Computed values

Within ωB97X-D3(BJ), the gas-phase protolysis MoOCl4 + CH3CH(CH3)OH → MoO(CH3CH(CH3)O)Cl3 + HCl is found to have a Mo-O distance (new bond in the first product) of 1.81 Å, a Mo-O Mayer bond order (new bond in the first product) of 1.14, a Hirshfeld charge on the Mo in the first product of 0.85 e, a H-Cl distance (new bond in the second product) of 1.28 Å and a H-Cl Mayer bond order (new bond in the second product) of 0.99.